Computed values

formula & symmetry & case & method & remark & result \\
\hline
EuCo$_4$P$_3$ & P4/mmm, No. 123 & (001) in-plane biaxial strain of +2% & DFT-r2SCAN & - & mean atomic volume 14.0 Å^3/atom \\
Mg$_2$LaTaO$_6$ & R$\bar{3}$, No. 148 & - & HSE06+BSE & doubtful & binding energy of the lowest zero-momentum exciton 1.267 eV; photon energy of the first optically allowed exciton resonance 4.876 eV; strong-absorption onset (α = 10 μm⁻¹) 4.752 eV; power reflection coefficient at 589 nm 11.78 %; optical constant n at 589 nm 2.045 \\
AgCuAu$_3$Sn$_3$ & P3m1, No. 156 & - & PET-OMat-S (machine-learned potential) & - & ΔE$_f$ -0.10 eV/atom \\
CaCuO$_2$ & Pmmn, No. 59 & - & optB88-vdW & doubtful: it relaxed to a cell whose proportions differ from the given one's by over 8% & mean atomic volume 11.8 Å^3/atom \\